Tm(SeO₃)Cl [Pnma] by HSE06 hybrid DFT (remark: 4f levels left out) -> calculated smallest direct gap 6.01 eV, calculated band gap with SOC 5.92 eV
NdHBr₂ [P6₃/mmc] by r2SCAN+rVV10 -> shear modulus 17 GPa, Young's modulus (Y) 43 GPa